h-BN (P63/mmc), C on N's site next to C on N's site, at the measured lattice, charge -1, spin 1/2, about C2v symmetry, nucleus: C with 3 B at 1.48 to 1.50 Å, part of the defect and with the most spin, mean of 2 alike by HSE06 hybrid DFT -> principal ¹³C hyperfine value (smallest in size) -15.2 MHz, principal ¹³C hyperfine value (middle in size) -16.1 MHz, principal ¹³C hyperfine value (largest in size) 74.3 MHz, core-polarization part of the isotropic ¹³C hyperfine coupling -33.6 MHz
gas-phase dissociation ScCl2(NHtBu)⁺ (rearranged) → ScCl(NHtBu) + Cl⁺ by ωB97M-V//ωB97X-D3(BJ) (remark: not checked against measurements) -> dissociation energy at 0 K 10.04 eV
a 2-atom Ag cluster on bare C54-TiSi2(001), lowest form found, including any reaction with the surface by DFT (PBEsol) (remark: the same calculation in r2SCAN+rVV10 missed its lab check; may include a change of the surface itself; it reacts with the surface, and a lower structure may well be missing; the thin slab distorts; the surface is metastable, as it has a lower form) -> binding energy per atom against isolated adatoms (positive if bound) -0.30 eV, energy per atom relative to the bulk metal 0.36 eV, binding energy per atom against free atoms (positive if bound) 2.73 eV
bare ruthenium (0001) substrate, band of the symmetric Ru-Ti stretch of Ti bonded to two Cl and four Ru (mixed with the symmetric Ti-Cl stretch of Cl bonded to Ru and Ti; one mode per cell) at the reacting site before the step TiCl2* → TiCl* + Cl* (earlier: TiCl4 dissociates at its bond to Cl, then the fragment gives Cl to the face), 1.0 nm² cell by r2SCAN+rVV10 (remark: such values missed their lab check in r2SCAN+rVV10) -> harmonic wavenumber 317 cm-1
elementary step HCHO(ads) → HCO(ads) + H(ads) on Mo(110) at a toluene precoverage of 1.1 nm⁻², 1.75 nm² cell by harmonic transition-state theory on optB88-vdW//rev-vdW-DF2 (remark: the same calculation in rev-vdW-DF2 missed its lab check on clean surfaces' barriers) -> log10 of the forward rate constant in s⁻¹ (200 °C) 9.8, log10 of the forward rate constant in s⁻¹ (300 °C) 10.4, log10 of the forward rate constant in s⁻¹ (400 °C) 10.8, log10 of the backward rate constant in s⁻¹ (300 °C, per site at unit coverages) 5.5
cuprite Cu₂O, Sᵢ diffusion, path: the lowest for long-range travel, charge 0 by DFT (PBEsol) (remark: a rival form or path lies close; the supercell may bias an open shell's anisotropy; an unconfirmed saddle; depends on the cell's size; not checked against measurements) -> lowest principal value of the saddle's elastic dipole less the ground state's orientation average (positive if it expands the crystal) -11.5 eV, middle principal value of the saddle's elastic dipole less the ground state's orientation average (positive if it expands the crystal) -11.3 eV, highest principal value of the saddle's elastic dipole less the ground state's orientation average (positive if it expands the crystal) -6.6 eV
non-crystalline In-Ga oxide of metal composition In:Ga = 1:1, O atom (bonded to 1 In and 2 Ga at 1.87 to 2.25 Å), defect-free, quenched sample 6 by r2SCAN meta-GGA (remark: such values missed their lab check; a learned potential made the glass; the sign means little, as η is near 1) -> quadrupole coupling C_Q of ¹⁷O 3.38 MHz, field-gradient asymmetry η 0.92
RuCpEt(CO)2 adsorbed on bare β-Mo2N(001), coverage 0.69 per nm², intact by r2SCAN+rVV10 (remark: partly dissociated, with a bond stretched by over 18%; the surface is metastable, as it has a lower form) -> shortest bond from adsorbate H to surface Mo 2.03 Å